Computed values

At the DFT (r2SCAN) level, boron monoarsenide (BAs) in F-43m, #216 (uniaxial tension along [100] superimposed on a constant hydrostatic pressure of 8 GPa, other stress components relaxed, stress and strain relative to the hydrostatic state) (remark: on a k-mesh that may miss the band edges) shows a computed band gap (at 12.5% tensile strain) of 0.33 eV, a computed band gap (at 15% tensile strain) of 0.18 eV, a computed band gap (at 17.5% tensile strain) of 0.04 eV, a computed band gap (at 20% tensile strain) of 0.00 eV, a computed band gap (at 22.5% tensile strain) of 0.00 eV and a computed band gap (at 25% tensile strain) of 0.00 eV. At the HSE06 on r2SCAN geometries level, potassium metatantalate (KTaO3) in Pm-3m, #221 (cubic perovskite, uniaxial tensile stress along [111], all other stress components zero) (remark: past the first instability in r2SCAN; on a coarse k-mesh that may miss the band edges) shows a band gap (at r2SCAN's highest stress) of 0.21 eV.